First-principles data

Formula & Case & Theory & Remark & Result \\
\hline
surface reaction Si$_{3}$H$_{8}$* → SiH$_{3}$SiH$_{2}$SiH$_{2}$* + H* over IrSi(011), Si-terminated, axes b < a < c, with a preadsorbed Cl density of 8.9 per nm² & 1.57 nm² cell & harmonic transition-state theory on r²SCAN+rVV10//rev-vdW-DF2 & the same calculation in rev-vdW-DF2 missed its lab check on clean surfaces' barriers; the saddle has no imaginary mode on a rigid slab; any barrier to entering the layer is left out; DFT didn't follow the whole path & log10 of the reactive sticking probability at 300 °C, assuming no blocking by the layer -5.2 \\
reaction Mo(PhEt)2* → Mo(PhEt)* + PhEt* on Mo(321) precovered with 5.4 CO per nm² & 1.67 nm² cell, PhEt: ethylbenzene & harmonic transition-state theory on RPBE//rev-vdW-DF2 & may be too fast, as any rise to the separated fragments isn't counted & log10 of the reactive sticking probability at 300 °C, assuming no blocking by the layer -0.6 \\
bond scission in Al(CH$_{3}$)$_{2}$Cl* to give Al(CH$_{3}$)Cl* and CH$_{3}$* on Al-terminated Al$_{3}$Ta(110) with a pre-existing Br adlayer of 7.2 atoms per nm² & 1.4 nm² cell & harmonic transition-state theory on r²SCAN+rVV10//rev-vdW-DF2 & the same calculation in rev-vdW-DF2 missed its lab check on clean surfaces' barriers; the barrier may be far too high, as the path may not begin at the reactant's lowest pose; the surface itself rearranges; counts from the reactant's rearranged layer; the top may be too high, as its layer is in a higher form than the reactant's; may include a further rebuilding of the surface; may be too fast, as any rise to the separated fragments isn't counted & log10 of the reactive sticking probability at 300 °C, assuming no blocking by the layer -12.1 \\
splitting of surface-bound CH$_{3}$OH into surface-bound CH$_{3}$O and H on the ruthenium (0001) surface already carrying 1.9 cyclopentadienyl ligands per square nanometer & 1.59 nm² cell & harmonic transition-state theory on optB88-vdW//rev-vdW-DF2 & the same calculation in rev-vdW-DF2 missed its lab check on clean surfaces' barriers; any barrier to entering the layer is left out & log10 of the reactive sticking probability at 300 °C, assuming no blocking by the layer -1.4 \\
surface reaction HCHO(ads) → HCO(ads) + H(ads) on Ir(111) precovered with 1.9 ethylcyclopentadienyl groups per nm² & 1.61 nm² cell & harmonic transition-state theory on RPBE//rev-vdW-DF2 & any barrier to entering the layer is left out; the saddle is mainly another motion than the bond's breaking & log10 of the reactive sticking probability at 300 °C, assuming no blocking by the layer -6.3 \\
dissociation of adsorbed MoO$_{2}$Br$_{2}$ into MoO$_{2}$Br* and Br* on Si-terminated MoSi$_{2}$(112) (tetragonal phase) bearing 6.5 CH$_{3}$ per nm² & 1.24 nm² cell & harmonic transition-state theory on RPBE//rev-vdW-DF2 & the layer has a lower arrangement that the search missed; the saddle has no imaginary mode on a rigid slab; the surface itself rearranges; the layer rearranges into a higher form than its reference, and a lower one may exist; may include a further rebuilding of the surface; may be too fast, as any rise to the separated fragments isn't counted & log10 of the reactive sticking probability at 300 °C, assuming no blocking by the layer -21.5 \\
reaction SiHCl3* → SiHCl2* + Cl* on Si-terminated MnP-type RhSi(011) (axes b < a < c) precovered with 3.8 CH2CHCH2 per nm² & 1.58 nm² cell & harmonic transition-state theory on optB88-vdW//rev-vdW-DF2 & the same calculation in rev-vdW-DF2 missed its lab check on clean surfaces' barriers; the layer has a lower arrangement that the search missed; the layer rearranges into a higher form than its reference, and a lower one may exist; any barrier to entering the layer is left out; the saddle is mainly another motion than the bond's breaking; may be too fast, as any rise to the separated fragments isn't counted; further bonds break past the saddle & log10 of the reactive sticking probability at 300 °C, assuming no blocking by the layer -2.2 \\
reaction TiCpCl3* → Ti(cyclo[CCHCHCHCH])Cl3* + H* on Al-terminated Al3Ti(110) precovered with 8.6 Cl per nm² & 1.4 nm² cell & harmonic transition-state theory on RPBE//rev-vdW-DF2 & the surface itself rearranges; the layer rearranges into a higher form than its reference, and a lower one may exist; may include a further rebuilding of the surface; the layer is metastable; may be too fast, as any rise to the separated fragments isn't counted & log10 of the reactive sticking probability at 300 °C, assuming no blocking by the layer -37.3 \\
the reaction Al(CH3)3* → Al(CH3)2* + CH3* on Al-terminated γ-TiAl(110) precovered with 17.5 F per nm² & 1.37 nm² cell & harmonic transition-state theory on r²SCAN+rVV10//rev-vdW-DF2 & the same calculation in rev-vdW-DF2 missed its lab check on clean surfaces' barriers; the layer has a lower arrangement that the search missed; the barrier may be too high, as the path starts above the reactants' lowest state; the surface itself rearranges; the search may have missed a lower arrangement of the layer; may include a further rebuilding of the surface; any barrier to entering the layer is left out; the slab's lower magnetic state isn't used & log10 of the reactive sticking probability at 300 °C, assuming no blocking by the layer -3.3 \\
splitting of surface-bound Si$_{3}$H$_{8}$ into adsorbed SiH$_{3}$SiH$_{2}$SiH$_{2}$ and one hydrogen adatom on the silicon-terminated (111) face of NiSi$_{2}$ precovered with 15.6 nickel atoms per square nanometer & 1.15 nm² cell & harmonic transition-state theory on RPBE//rev-vdW-DF2 & - & log10 of the reaction probability per incident gas molecule at 300 °C 0.0 \\
the reaction SiHCl3* → SiCl3* + H* on Si-terminated NbSi2(10-12) precovered with 9.1 Cl per nm² & 1.53 nm² cell & harmonic transition-state theory on RPBE//rev-vdW-DF2 & the layer has a lower arrangement that the search missed; the surface itself rearranges; counts from the reactant's rearranged layer; the top may be too high, as its layer is in a higher form than the reactant's; the search may have missed a lower arrangement of the layer; may include a further rebuilding of the surface; may be too fast, as any rise to the separated fragments isn't counted & log10 of the reactive sticking probability at 300 °C, assuming no blocking by the layer -30.7 \\
reaction Rh(EtCp)(chd)* → Rh(cyclo[CH2CHCHCHCHCH])(EtCp)* + H* on Rh(111) precovered with 5.7 NH per nm² & 1.57 nm² cell, chd: 1,3-cyclohexadiene & harmonic transition-state theory on RPBE//rev-vdW-DF2 & may be too fast, as any rise to the separated fragments isn't counted & log10 of the reactive sticking probability at 300 °C, assuming no blocking by the layer -20.7 \\
reaction Cu(P(CH3)3)(Cp)* → Cu(P(CH3)3)* + (Cp)* on Al-terminated θ-CuAl2(001) precovered with 15.9 Al per nm² & 1.83 nm² cell & harmonic transition-state theory on rev-vdW-DF2 & this method missed its lab check on clean surfaces' barriers; the saddle has no imaginary mode on a rigid slab; the saddle is mainly another motion than the bond's breaking; may be too fast, as any rise to the separated fragments isn't counted & log10 of the reaction probability per incident gas molecule at 300 °C 0.0 \\
splitting of surface-bound SiH$_{3}$CH$_{3}$ into adsorbed SiH$_{2}$CH$_{3}$ and one hydrogen adatom on the silicon-terminated (111) face of CoSi$_{2}$ precovered with 9.9 chlorine atoms per square nanometer & 1.12 nm² cell & harmonic transition-state theory on r²SCAN+rVV10//rev-vdW-DF2 & the same calculation in rev-vdW-DF2 missed its lab check on clean surfaces' barriers; the layer has a lower arrangement that the search missed; the surface itself rearranges; the layer rearranges into a higher form than its reference, and a lower one may exist; may include a further rebuilding of the surface & log10 of the reactive sticking probability at 300 °C, assuming no blocking by the layer -22.0 \\
the reaction TaI5* → TaI4* + I* on Si-terminated TaSi2(10-12) precovered with 6.5 CH3 per nm² & 1.53 nm² cell & harmonic transition-state theory on optB88-vdW//rev-vdW-DF2 & the same calculation in rev-vdW-DF2 missed its lab check on clean surfaces' barriers; the surface itself rearranges; any barrier to entering the layer is left out; may be too fast, as any rise to the separated fragments isn't counted & log10 of the reactive sticking probability at 300 °C, assuming no blocking by the layer 0.0 \\
the reaction SiH3N(CH3)2* → N(CH3)2* + SiH3* on Si-terminated C54-TiSi2(111) precovered with 13.2 F per nm² & 1.36 nm² cell & harmonic transition-state theory on r²SCAN+rVV10//rev-vdW-DF2 & the same calculation in rev-vdW-DF2 missed its lab check on clean surfaces' barriers; the layer has a lower arrangement that the search missed; the barrier may be too high, as the path starts above the reactants' lowest state; the surface itself rearranges; counts from the reactant's rearranged layer; the top may be too high, as its layer is in a higher form than the reactant's; the search may have missed a lower arrangement of the layer; may include a further rebuilding of the surface; the layer is metastable; any barrier to entering the layer is left out; may be too fast, as any rise to the separated fragments isn't counted & log10 of the reactive sticking probability at 300 °C, assuming no blocking by the layer -6.9 \\
reaction HCl* → Cl* + H* on Al/Rh-terminated RhAl(110) precovered with 6.9 Cl per nm² & 1.01 nm² cell & harmonic transition-state theory on optB88-vdW//rev-vdW-DF2 & the same calculation in rev-vdW-DF2 missed its lab check on clean surfaces' barriers; any barrier to entering the layer is left out & log10 of the reactive sticking probability at 300 °C, assuming no blocking by the layer -1.3 \\
reaction Ru(dmbd)(CO)3* → Ru(dmbd)(CO)2* + CO* on Al-terminated RuAl(100) precovered with 22.3 Ru per nm² & 1.61 nm² cell, dmbd: 2,3-dimethylbutadiene & harmonic transition-state theory on r²SCAN+rVV10//rev-vdW-DF2 & the same calculation in rev-vdW-DF2 missed its lab check on clean surfaces' barriers; may include the slab's own magnetism; the search may have missed a lower arrangement of the layer; may be too fast, as any rise to the separated fragments isn't counted & log10 of the reaction probability per incident gas molecule at 300 °C 0.0 \\
the reaction Ni(CH2CHCH2)(Cp)* → Ni(CH2CHCH)(Cp)* + H* on Al/Ni-terminated NiAl(110) precovered with 4.3 C2H5 per nm² & 0.94 nm² cell & harmonic transition-state theory on RPBE//rev-vdW-DF2 & the layer rearranges into a higher form than its reference, and a lower one may exist; may be too fast, as any rise to the separated fragments isn't counted & log10 of the reactive sticking probability at 300 °C, assuming no blocking by the layer -31.4 \\
reaction RuF5* → RuF4* + F* on Ru/Si-terminated CsCl-type RuSi(110) with 3.1 N(CH3)2 per nm² preadsorbed & cell cross-section 0.97 nm^2 & harmonic transition-state theory on optB88-vdW//rev-vdW-DF2 & the same calculation in rev-vdW-DF2 missed its lab check on clean surfaces' barriers; the saddle has no imaginary mode on a rigid slab; may be too fast, as any rise to the separated fragments isn't counted & log10 of the reactive sticking probability at 300 °C, assuming no blocking by the layer 0.0 \\
AlCl3* → AlCl2* + Cl* on Co-precovered Al/Co-terminated CoAl(110) (17.6 Co/nm²) & cell cross-section 0.91 nm^2 & harmonic transition-state theory on RPBE//rev-vdW-DF2 & may include the slab's own magnetism; no saddle was found on the path; may be too fast, as any rise to the separated fragments isn't counted; further bonds break past the saddle & log10 of the reaction probability per incident gas molecule at 300 °C 0.0 \\
SiF$_{3}$N(CH$_{3}$)$_{2}$* decomposition to N(CH$_{3}$)$_{2}$* + SiF$_{3}$* on an Si-terminated PtSi(011) slab with axes labelled so that b < a < c & - & harmonic transition-state theory on optB88-vdW//rev-vdW-DF2 & the same calculation in rev-vdW-DF2 missed its lab check on barriers & log10 of the reaction probability per incident gas molecule at 300 °C -1.5 \\
reaction ScCp3* → ScCp2* + (Cp)* on Al/Sc-terminated Al3Sc(111) precovered with 10.3 Sc per nm² & 2.03 nm² cell & harmonic transition-state theory on rev-vdW-DF2 & this method missed its lab check on clean surfaces' barriers; the program warned about an electronic state; only an estimate, as no saddle converged; may be too fast, as any rise to the separated fragments isn't counted & log10 of the reaction probability per incident gas molecule at 300 °C 0.0 \\
dissociation of adsorbed SiH$_{2}$I$_{2}$ into adsorbed SiHI$_{2}$ and H on Br-covered, Si-terminated tetragonal WSi$_{2}$(112) (6.4 Br nm⁻²) & 1.24 nm² cell & harmonic transition-state theory on optB88-vdW//rev-vdW-DF2 & the same calculation in rev-vdW-DF2 missed its lab check on clean surfaces' barriers; the layer has a lower arrangement that the search missed; the surface itself rearranges; the layer rearranges into a higher form than its reference, and a lower one may exist & log10 of the reactive sticking probability at 300 °C, assuming no blocking by the layer -14.7 \\